Calculated properties

Compound	Space group	Case	Method	Surface energy γ [J m⁻²]
hexagonal ordered Hf₀.₅Zr₀.₅N(101̄1) surface	P6₃/mmc	terminated by a half-occupied layer of Hf, with Zr beneath	DFT-r2SCAN	2.35